Computed values

crystal; space group; system; theory; result
HfNb3N4; Imm2, no. 44; under biaxial strain of +2% in the (100) plane; PET-OMat-S (machine-learned potential); volume 11 Å³ per atom
NaLaZr2O6; Pmma, no. 51; Pmma ordered phase, 33% dissimilar pairs; DFT-PBE; formation energy -3.2 eV per atom